Calculated properties

## formation of cyclo[CCH2CCHCHCHCHCH]* and H* from cyclo[CCH2CHCHCHCHCHCH]* on the Si termination of PtSi(011) (lattice constants b < a < c)
RPBE//rev-vdW-DF2 results
remark: not checked against measurements
reaction energy for separately adsorbed reactants and products: 0.27 eV

## clean C54-TiSi2(001), reaction [C4H7O]* + Hf(NMe2)4 → NMe2* + [C4H7O]Hf(NMe2)3* (Hf(NMe2)4 = tetrakis(dimethylamido)hafnium) at a full inhibitor layer of butanal (bound by butanal → C4H7O* + H*; 3.8 per nm²), lateral cell area: 1.57 nm²
rev-vdW-DF2//r2SCAN+rVV10 results
remark: not checked against measurements; other bonds change too; the slab has a lower form
reaction energy to the adsorbed products, relative to the separated reactants: 0.28 eV